MoO(NH3)Cl3* dissociation to MoO(NH3)Cl2* and Cl* on the Mo/N termination of β-Mo2N(001) by RPBE//rev-vdW-DF2 (remark: this method puts whole depositions too far uphill) -> ΔE of reaction with adsorbates at infinite separation 0.08 eV
the gas-phase dissociative ionization e⁻ + Hf(CH2SiMe3)Cl3 → Hf(CH2SiMe3)Cl2⁺ (rearranged) + Cl + 2 e⁻ by PBE0-D3(BJ)//ωB97X-D3(BJ) (remark: not checked against measurements) -> thermochemical threshold at 0 K 11.02 eV
amorphous InZnO_x (In/Zn = 1/1), In atom (bonded to 5 O; 3.13 Å from the defect) at an O vacancy (charge 0; the missing O was bonded to 2 In and 1 Zn; nearest metals In at 1.7 Å, Zn at 2.0 Å, In at 2.2 Å, In at 3.1 Å and Zn at 3.8 Å) by LAK on r²SCAN geometries (remark: such values missed their lab check, which had only other elements; a learned potential made the glass) -> ¹¹⁵In nuclear quadrupole coupling constant (C_Q) -245 MHz
a-Ga2O3, Ga atom (bonded to 4 O; to 5 O without the defect; 3.90 Å from the defect) at an O vacancy (charge +2; the missing O was bonded to 3 Ga; nearest metals Ga at 1.9 Å, Ga at 2.0 Å, Ga at 2.1 Å, Ga at 2.7 Å and Ga at 2.9 Å) by r2SCAN (remark: such values missed their lab check; a learned potential made the glass) -> gallium-71 quadrupolar coupling C_Q 23.7 MHz, asymmetry ηQ of the quadrupole coupling tensor 0.77
solution-phase reaction HF + SiH(GeH3)(SiH3)2 → SiF(GeH3)(SiH3)2 + H2 (solvent: water), 1 mol dm⁻³ in pure water, undissociated forms, no explicit solvent by PBE0-D3(BJ)/SMD//B3LYP-D4 (remark: checked against only a few measurements; the continuum hydrates HF too weakly) -> reaction Gibbs energy ΔrG at 25 °C -57.5 kJ mol⁻¹
GaCl(NH3) → Ga(NH3) + Cl (gas phase) by CCSD(T)//ωB97X-D3(BJ) (remark: not checked against measurements) -> BDE at 0 K 4.76 eV
rutile TiO2 with 1 Ce for Ti in 8 formula units, stress-free, space group Cm by r²SCAN+rVV10 (remark: not checked against measurements; its symmetry isn't settled) -> effective co-ordination number of cerium 6, greatest distance of any Ce atom from its ideal site 0.01 Å, greatest distance of any O atom from its ideal site 0.27 Å
Si(001)-(2×1)-H surface with the in-plane lattice strained −1.5% from its unstrained value, reaction Ge2H6(g) + H* → GeH3* + GeH4(g) (exchange with a surface group; the molecule's Ge atom gives one of its own H atoms to the leaving group, and takes the surface's) at a surface Si atom, in-plane supercell area 2.29 nm² by transition-state theory on r²SCAN+rVV10 (remark: not checked against measurements) -> log10 of the reaction rate per free site in s⁻¹ from the gas at 1 Torr and 400 °C -8.4, log10 of the reaction rate per free site in s⁻¹ from the gas at 1 Torr and 600 °C -5.8, log10 of the reaction rate per free site in s⁻¹ from the gas at 1 Torr and 800 °C -4.1, log10 of the reaction rate per free site in s⁻¹ from the gas at 1 Torr and 1000 °C -2.9, log10(k/s⁻¹) from the adsorbed state at 400 °C 0.6, log10(k/s⁻¹) from the adsorbed state at 600 °C 3.6
structurally distorted (100)-oriented cubic TaN with a bare surface, Cl atom (bonded to Al) of intact adsorbed AlCl3, adsorbed at an areal density of 0.65/nm² by r²SCAN ΔSCF on r²SCAN+rVV10 geometries (remark: not checked against measurements; the thin slab distorts; the surface is metastable, as it has a lower form; the slab is probably too thin, so it may be 0.4 eV off) -> Cl 2p3/2 CLS vs. Al-bonded Cl in gas-phase AlCl3 (WF of the adsorbate-free surface added) -2.79 eV, initial-state contribution to the chlorine 2p3/2 chemical shift from chlorine bonded to aluminum in AlCl3 vapour, corrected by adding the adsorbate-free substrate's work function -1.07 eV, electronic relaxation part of the work-function-corrected chlorine 2p3/2 XPS shift vs. Cl attached to Al in AlCl3 vapour (Φ of the adsorbate-free surface added) -1.72 eV
reaction of the F⁻ anion with the silicon nitride model compound Si(NH2)2(OH)-N(SiH3)2 to break the Si–N bond under aqueous conditions, 1 M etchant, 3 more waters treated explicitly, associative channel by LC-ωPBE-D3(BJ)/SMD//B3LYP-D4 (remark: this method missed its lab check) -> G(reactant complex) − G(separated reactants) at 25 °C 18.7 kJ mol⁻¹, ΔG‡(TS1) vs. separated reactants (Si–F formation, 25 °C) 53.8 kJ mol⁻¹, ΔGIM relative to the sum of the isolated reactants (adduct intermediate, T = 25 °C) 44.7 kJ mol⁻¹, ΔG_TS2 relative to the free reactants (Si-N breaking, T = 25 °C) 98.9 kJ mol⁻¹, G(product complex) − G(separated reactants) at 25 °C 18.1 kJ mol⁻¹
one CO molecule on free-standing monolayer h-BN with a triangular nine-atom hole (six B and three N) whose 9 rim atoms each carry one H by RPBE-D3(0) on r²SCAN+rVV10 geometries (remark: r2SCAN+rVV10 missed its lab check on the few such cases measured) -> adsorption energy (in its physisorption well on the way in, negative if bound) -0.202 eV, relative energy ΔE at the minimum within the pore (free-gas reference) -0.204 eV, adsorption energy (in its physisorption well on the way out, negative if bound) -0.119 eV
reaction of the HF2⁻ anion with B(OH)2–OB(OH)2 (model compound for B2O3) that cleaves the B–O linkage in water, 1 M etchant, 3 more waters treated explicitly, associative channel by B3LYP-D4/C-PCM (remark: this method missed its lab check) -> free energy rise between the two structures that determine the ωB97M-V barrier (25 °C) 46.4 kJ mol⁻¹
NH2 adsorbate on OH/NH-terminated β-Si3N4(0001) (6.0 OH nm⁻², 6.0 NH nm⁻²), undissociated, 0.67 molecules/nm² by r²SCAN+rVV10 (remark: the surface is metastable, as it has a lower form) -> E_def(surface) 0.16 eV, deformation energy of the adsorbate 0.00 eV, interaction energy between the distorted adsorbate and distorted surface -0.71 eV, non-local van der Waals contribution to the adsorption energy -0.09 eV, adsorption ΔZPE 0.10 eV, highest harmonic ν̃ of the adsorbate 3488 1/cm
GaP in F-43m, Be on Ga's site at the coherent twin boundary on (111), a rotation twin, charge -1 by HSE06 on r²SCAN geometries (VASP) (remark: not checked against measurements; uncertain by about 0.005 eV from the potential step across the fault) -> dopant segregation energy at the site closest to the fault plane, taken from the side of the polar fault with the lower dopant energy, negative values meaning segregation is favored 0.029 eV, dopant segregation energy at the most favorable site near the fault, taken from the side of the polar fault with the lower dopant energy, negative values meaning segregation is favored 0.001 eV
the reaction SiI3CH2CHCH2* → SiI2CH2CHCH2* + I* on Si-terminated MnP-type RhSi(011) (axes b < a < c) by harmonic transition-state theory on r²SCAN+rVV10//rev-vdW-DF2 (remark: the same calculation in rev-vdW-DF2 missed its lab check on barriers) -> log₁₀ of the forward rate constant kf (s⁻¹) at 200 °C 2.8, log₁₀ of the forward rate constant kf (s⁻¹) at 300 °C 4.5, log₁₀ of the forward rate constant kf (s⁻¹) at 400 °C 5.8, lg(k_rev/s⁻¹) at 300 °C, site-normalised, unit coverages -10.2, common logarithm of the reaction probability per molecule striking the surface from the gas at 300 °C -1.5
bare W(110), (cyclopentadienyl)tris(dimethylamido)hafnium adsorbed on a full inhibitor layer of 1,2,4-triazole (bound by triazole → C2H3N3*; 2.7 per nm²), 1.48 nm² cell by r²SCAN+rVV10 -> d(N_mol···H_inh), shortest 2.30 Å, height of the precursor Hf atom above the topmost heavy atom of the undisturbed layer 3.3 Å, net Bader charge on the adsorbed molecule -0.01 e